Calculated properties

Q: What does r²SCAN+rVV10 give for Dy<sub>4</sub>SnTe<sub>3</sub> in I4/mmm?
A: The photon-energy span of the hyperbolic band is 0.00 eV, the C*<sub>ab</sub> is 1, the color coordinate L* is 65, the a* (CIE 1976 L*a*b*) is -1, the color coordinate b* is 1 and the lowest plasma energy E<sub>p</sub> over electric-field directions is 3.88 eV.

Task: estimate the HSE06 result for YS2 in C2/m.
Answer: magnetization M 0.00 Bohr magnetons per atom

Q: What does r2SCAN give for Y2ThPd in Pnma?
A: The calculated density is 7.47 g/cc, the E<sub>compound</sub> − E<sub>competing</sub> phases is 56 meV/atom, the cohesive energy of the solid is 4.99 eV per atom and the density of states at the Fermi energy is 1.21 per eV per atom.

Task: estimate the r2SCAN result for the (13-3) surface plane of Cd<sub>3</sub>Se<sub>2</sub>S in Cc.
Answer: surface energy per unit area 0.40 J/m²

Task: estimate the HSE06+D3 result for CuC2NH5I in P-1.
Answer: calculated energy gap 3.72 eV

Q: What does G0W0 from r²SCAN give for Li<sub>4</sub>RhH<sub>4</sub> in I4/m (start: r²SCAN)?
A: The quasiparticle renormalization factor Z at E<sub>F</sub> from G₀W₀ on top of r²SCAN is 0.65, the band narrowing at E<sub>F</sub> from r2SCAN to G0W0 is -2 % and the occupied band width W<sub>occ</sub> (G0W0 starting from r²SCAN) is 1.09 eV.

Task: estimate the r²SCAN+rVV10 result for the (101) surface plane of monoclinic AgSbS<sub>2</sub> in C2/c.
Answer: surface energy per unit area 0.41 J/m²

Q: What does MPB, on r²SCAN with the gap of HSE06 give for BiAl(BO3)2 in R-3?
A: The shortest wavelength with anomalous dispersion in a waveguide is 626 nm.

Q: What does r2SCAN give for CaGdHg<sub>2</sub> in Fm-3m?
A: The formation enthalpy is -0.59 eV per atom.

Task: estimate the HSE06 without dispersion (on r²SCAN+rVV10's structures) result for Sn<sub>3</sub>S<sub>4</sub> in C2/m (scheme: MBD-FI, parts: layers).
Answer: E<sub>exf</sub> (HSE06, no dispersion) 6.3 meV Å⁻²

Q: What does r2SCAN give for Mg<sub>2</sub>GaSbN<sub>4</sub> in Pc?
A: The calculated energy gap is 2.14 eV.

Task: estimate the r2SCAN result for NiNbO<sub>4</sub> in I4<sub>1</sub>md (remark: without scattering by spins).
Answer: κ<sub>lat</sub> along the a axis at room temperature from the phonon Boltzmann equation in r2SCAN 5.25 W m-1 K-1, lattice thermal conductivity along the b axis at room temperature (BTE, r2SCAN) 5.25 W m-1 K-1, c-axis lattice thermal conductivity at room temperature from the Boltzmann transport equation with r2SCAN 7.01 W m-1 K-1, isotope-pure κ<sub>ph</sub> at room temperature, averaged over directions (BTE, r2SCAN) 5.86 W m-1 K-1 and lattice thermal conductivity along the most conductive direction at room temperature (BTE, r2SCAN) 7.01 W m-1 K-1